Simulation summary

Q: What does r2SCAN give for the neutral point defect V_{Co} in AuCoO2 in R-3m (28-atom cell)?
A: The net spin moment of the cell is 3 μB and the largest spin moment on one atom is 0.222 μB.